Crystal, Space group, System, Method, Remark, Result
GaInO4Zn, "P2/m, monoclinic", "Ga self-interstitial (Ga_i), Ga and Zn ordered in rows, charge +2, spin 1/2, about Cs symmetry, nucleus: O with 1 Zn at 2.04 Å and 3 In at 2.10 to 2.16 Å, 2.1 Å from the atom with the most spin, mean of 2 alike", PBEsol on HSE06 geometries, this charge is never the stable one, isotropic ¹⁷O hyperfine coupling a -61.3 MHz; axial ¹⁷O hyperfine coupling b (A∥ = a + 2b) -9.63 MHz; net spin on the atom (in its Voronoi cell) 0.069 electrons
AlTi, "P4/mmm, tetragonal", "P_i diffusion, in the direction of most rapid transport, [001]", r2SCAN + harmonic transition-state theory, "not checked against measurements; run without spin, though r2SCAN would give the crystal moments; most of the impurity would be trapped at vacancies, so a measured diffusivity would be lower", log10 of the diffusivity in m²/s (100 °C) -28.5; log10 of the diffusivity in m²/s (400 °C) -18.2; log10 of the diffusivity in m²/s (800 °C) -13.3; activation energy of diffusion (Arrhenius slope at 400 °C) 1.72 eV; log10 of the diffusion prefactor D0 in m²/s (400 °C) -5.3
CH2NCH* on Si-terminated t-MoSi2(112), -, -, rev-vdW-DF2, this method missed its lab check, "formation energy (against CH4(g), NH3(g) and H2(g)) 2.38 eV"
a-SiBCN containing 8 at.% H (Si28B24N54C8H10 cell), -, "reaction B-N + NH3 → B-NH2 + H-N of one molecule with one B-N bond, single representative site, bond length 1.58 Å, nearest neighbors 3 N for the attacked B and 3 B and 1 Si for the leaving N, whose other bonds lie at 103°, 106° and 136° to the breaking bond", PBE0-D3(BJ) on r2SCAN+rVV10 geometries, "barely checked against measurements; the glass is a bond-switching model; this glass's gap and easiest reactions may be those of defects; probably about 0.2 eV too low, to judge by coupled cluster on molecules", transition-state energy (relative to the free gas and the empty glass) 1.60 eV
C15 TaV2, Fd-3m, r2SCAN structure, hybrid DFT (HSE06), -, ballistic conductance per area (across the (001) plane) 0.680 ×10¹⁵ S/m²; ballistic conductance per area (across the (110) plane) 0.705 ×10¹⁵ S/m²; ballistic conductance per area (across the (111) plane) 0.707 ×10¹⁵ S/m²
clean Mo(110), -, "(diisopropylamino)silane adsorbed on a full inhibitor layer of (dimethylamino)trimethylsilane (bound by SiMe3(NMe2) → SiC5H14N* + ½ H2; 2.0 per nm²), less one molecule per cell,, in-plane cell area 1.54 nm²", transition-state theory on r2SCAN+rVV10, not checked against measurements; with estimated vibrations, Arrhenius activation energy of molecular desorption (250 °C) 3.46 eV; log10 of the prefactor of molecular desorption in s⁻¹ (250 °C) 18.7; log10 of the rate constant of molecular desorption in s⁻¹ (150 °C) -22.6; log10 of the rate constant of molecular desorption in s⁻¹ (250 °C) -14.6; log10 of the rate constant of molecular desorption in s⁻¹ (350 °C) -9.3
H-covered Si(001)-2×1 with unrebonded SB steps, -, "reaction SiHCl(g) + H* → SiH2Cl* (insertion in a surface bond) at a surface Si atom at a step's edge, 4.73 nm² cell", rev-vdW-DF2//r2SCAN+rVV10, not checked against measurements, adsorption energy before reaction (negative if bound) -0.73 eV; reaction energy (from the separated reactants to the product) -2.12 eV
"threefold-coordinated Ga with a dangling bond, bonded to two As and one O, near the interface of Al2O3 on the Ga-terminated GaAs(001) surface", -, "0.7 Å below interface 1 on the GaAs side, top Al2O3/cation-terminated GaAs(001) interface", DFT (r2SCAN), one site in one model; the same calculation in HSE06 failed its lab check on Si and SiC, effective correlation energy U (charge 0) 0.14 eV
gaseous Ga(NH2)3, -, name: triamidogallium, ωB97X-D3(BJ), -, Hirshfeld charge on the Ga atom 0.57 e; Hirshfeld charge on each amido ligand -0.19 e
acac_ad + NH3_ad → Hacac_ad + NH2_ad on the (111) surface of Rh, -, "Hacac: acetylacetone (enol), acac: acetylacetonate", optB88-vdW//rev-vdW-DF2, the same calculation in rev-vdW-DF2 missed its lab check, activation barrier from the separately adsorbed reactants 0.90 eV
first transition state in the aqueous cleavage of the Zr-N bond of ZrF3-NHZr(OH)3 (a cluster model of the oxidised surface of a nitride of Zr) by F⁻, -, "3 further explicit waters, etchant at 1 mol/L, a path on which the metal first binds the new group; at this point: Zr-F forms", B3LYP-D4/C-PCM, -, Zr-N distance (bond to the leaving group) 2.252 Å; magnitude of the imaginary frequency 114 cm-1; Zr-F distance (forming bond) 3.167 Å; angle between the forming bond and the bond to the leaving group 87 degrees
wurtzite-type Al0.83Sc0.17N with indium substituted on 8.33% of the cation sites, -, "single-domain, fully relaxed Al36Sc8In4N48 supercell, one special quasi-random structure", r2SCAN+rVV10, this method missed its lab check, "piezoelectric constant d33 9.9 pm/V; piezoelectric constant d31 -3.9 pm/V; piezoelectric constant d15 -3.1 pm/V; piezoelectric constant d33,f of a clamped film (along c) 6.49 pm/V"
amorphous InGaZnO_x (In/Ga/Zn molar ratio 1/3/6), -, "O atom (bonded to 1 In and 2 Zn; 3.89 Å from the defect) at an O vacancy holding one H (charge -1; as H on metal; the missing O was bonded to 1 Ga and 3 Zn; nearest metals Ga at 1.7 Å, Zn at 2.0 Å, Zn at 2.7 Å, Zn at 3.1 Å and Zn at 3.2 Å)", DFT (r2SCAN), "not checked against measurements; a learned potential made the glass; it may ionize in a larger cell; metals trap two of the electrons, and in HSE06 such forms are almost never as stable as charge +1; without the cell's charged background, about 0.2 eV higher per unit of positive charge; with the core hole its sign may differ", initial-state O 1s binding-energy shift (relative to its element's mean in the defect-free film) -0.64 eV; initial-state O 1s binding-energy shift (relative to the same atom without the defect) -0.20 eV
"bare, unpassivated (-111) surface of the monoclinic polymorph of HfO2", -, "C atom (bonded to 2 H, C and Zn, and to Hf of the surface) of intact adsorbed ZnEt2, 0.76 nm⁻² coverage", PBEsol ΔSCF on r2SCAN+rVV10 geometries, not checked against measurements, "core-level C 1s binding-energy shift (relative to C bonded to 2 H, C and Zn in gaseous ZnEt2) -0.81 eV"
adsorbed cyclo-CH2CH2CH2CH2CH2CH2CH2CH2 on the (0001) surface of ruthenium, -, -, rev-vdW-DF2, -, longest C-C bond length within the adsorbate 1.54 Å
molecular O2 interstitial defect in amorphous InZnO (In/Zn = 1/3), -, -, DD-PBE0, "a learned potential made the glass; not checked against measurements, and a related check on crystals missed", standard deviation over sites beside voids of the transition level (0/-2) 0.18 eV; standard deviation over sites beside voids of the transition level (0/-1) 0.35 eV; standard deviation over sites beside voids of the transition level (-1/-2) 0.14 eV
interstitial O at the coincidence interface of Si-terminated CoSi2(111) with bcc Ta(110), -, "Γ = 1/1.22 atoms/nm², 5:8 interface supercell, twisted by 24.7°, Ta lattice strained 0.5% and -1.5%", DFT-PBEsol, "the same calculation in r2SCAN missed its lab check; an idealized interface, with no sites tried inside the Ta; the conductor would break within itself first", Rice-Wang change in the work of separation per solute atom (negative if embrittling) (solute on the CoSi2 fracture surface) 1.24 eV
gas-phase negative ion formation via e⁻ + RhF5 → RhF4⁻ + F, -, -, CCSD(T)//ωB97X-D3(BJ), not checked against measurements; a large triples correction, thermochemical threshold energy at 0 K -3.59 eV
"Sm-doped, O-deficient tetragonal Hf0.5Zr0.5O2 (P42/nmc) with Sm on 6.25% of cation sites and compensating vacancies on 1.56% of O sites", -, "relaxed lattice parameters and positions (zero stress), one Hf15Zr15Sm2O63 SQS, no configurational averaging", hybrid DFT (HSE06), "not checked against measurements; the tetragonal cell is distorted, and is tetragonal only on average; 4f levels left out", calculated band gap (counting any defect levels) 5.69 eV
gaseous SiH2(nBu), -, name: butyldihydridosilicon, PBE0-D3(BJ)//ωB97X-D3(BJ), not checked against measurements, vertical ionization energy 7.91 eV; adiabatic ionization energy 6.65 eV; vertical electron affinity 0.51 eV; anion vertical detachment energy 1.59 eV
clean Co(0001), -, "reaction C6H6N* + H2O → aniline + OH* at a full inhibitor layer of aniline (bound by aniline → C6H6N* + ½ H2; 2.0 per nm²), 1.47 nm² supercell, gas pressure 10 Pa", transition-state theory on r2SCAN+rVV10, this method missed its lab check on layers' densities and losses; an unconfirmed saddle; includes a rearrangement of the surface; the reference surface isn't in its lowest form; the saddle covers only part of the step; the top comes before the co-reactant splits; with estimated vibrations, Arrhenius activation energy of the reaction from the adsorbed state (250 °C) 0.48 eV; log10 of the prefactor of the reaction from the adsorbed state in s⁻¹ (250 °C) 14.2; log10 of the rate constant of the reaction from the adsorbed state in s⁻¹ (250 °C) 9.7
orthorhombic (Pca2_1) HfO2(001) ferroelectric capacitor with N-terminated VN(111) electrodes at zero bias, -, "8 cation layers thick, rock-salt VN strained to match the film, abrupt interfaces, single domain, polarization referenced to cubic fluorite, layers numbered from the interface the polarization points away from", r2SCAN+rVV10, not checked against measurements; an electrode reconstructed, mean cation Bader charge in cation plane 1 2.62 e; mean cation Bader charge in cation plane 2 2.65 e; mean cation Bader charge in cation plane 3 2.65 e; mean cation Bader charge in cation plane 4 2.65 e; mean cation Bader charge in cation plane 5 2.66 e; mean cation Bader charge in cation plane 6 2.66 e
β-Si3N4, P63/m, "Se on N's site, on the N site with 3 Si neighbours at a mean 1.73 Å, net spin 1 μB at charge 0 and 0 μB at charge -1", HISS, "one charge is never the lowest (negative U); from an extrapolated curve; such barriers missed their lab check, and real ones can be far lower", classical capture barrier from the configuration-coordinate curves (hole capture at charge -1) 2.21 eV
gaseous HfCp2Cl, -, name: chlorobis(cyclopentadienyl)hafnium, B2GP-PLYP-D3(BJ)//ωB97X-D3(BJ), not checked against measurements, vertical ionization energy 5.89 eV; adiabatic ionization energy 5.86 eV; vertical electron affinity 0.29 eV; adiabatic electron affinity 0.48 eV; anion vertical detachment energy 0.59 eV
an extra Rh atom in amorphous Si3N4, -, mean over cells' lowest sites, r2SCAN+rVV10 on r2SCAN geometries, not checked against measurements; a learned potential made the glass; the guest binds to a flaw of the glass in some cells, transition level above valence band (+2/+1) 0.11 eV; transition level above valence band (+1/0) 1.29 eV; transition level above valence band (0/-1) 1.55 eV
monoclinic (P21/c) HfO2 with La on 6.25% and Sc on 6.25% of cation sites and compensating vacancies on 3.12% of O sites, -, "relaxed lattice parameters and positions (zero stress), one Hf28La2Sc2O62 SQS, no configurational averaging", r2SCAN+rVV10, not checked against measurements, energy relative to the polar Pca21 phase -22.9 meV per formula unit
aqueous [CuF2(H2O)2]⁻, -, "tetrahedral, singlet", B3LYP-D4/C-PCM with 12 explicit outer waters, -, mean bond length from Cu to F 2.276 Å; mean bond length from Cu to water 2.066 Å; number of hydrogen bonds donated to the outer waters 4; number of hydrogen bonds accepted from the outer waters 8
V_O near the a-La2O3/a-SiO2 interface, -, "1.8 Å into the amorphous La2O3 from interface 1, total charge 0, reaction: the O vacancy + H2 → 2 H on its cations", HISS, one path at one site in one model; the products have a lower arrangement; a lower spin state wasn't relaxed; not checked against measurements, reverse barrier 2.80 eV
gaseous GeH2Cl, -, name: chlorogermyl radical, binary-encounter-Bethe (BEB) theory on Hartree-Fock orbitals with an ωB97M-V threshold, -, peak total electron-impact ionization cross section 7.51 Å²
HBr on clean Pt(111), -, "coverage 0.94 per nm², reacted: split into Br (on Pt) and H (on Pt), 1 Br-H bond opened", RPBE, -, shortest bond from adsorbate H to surface Pt 1.55 Å
reaction W((CH3)3CN)2* + O* → W(CH3C(CH2)(CH3)N)((CH3)3CN)* + OH* on W(110), -, -, RPBE//rev-vdW-DF2, -, activation barrier from the separately adsorbed reactants 2.27 eV
the gas-phase ion-pair formation e⁻ + Rh(Me-amd)2 → Rh(Me-amd)⁺ + Me-amd⁻ + e⁻, -, "Me-amd: N,N'-dimethylacetamidinato", ωB97M-V//ωB97X-D3(BJ), not checked against measurements, thermochemical threshold energy at 0 K 8.47 eV